When phosphorus oxybromide (POBr3) (space group Aem2, No. 39) is calculated with rev-vdW-DF2, the formation energy is -0.94 eV per atom. In the lab, POBr3 (Pnma) shows a formation enthalpy of -109.6 kcal/mol (298 K).

We ran r2SCAN on CsScH2P2O8 (space group P2_1/c, No. 14) (uniaxial strain ε = +1.5% along [100]) and found that its energy relative to the unstrained cell is 0.801 meV/atom and its uniaxial stress, positive in tension is 1.345 GPa.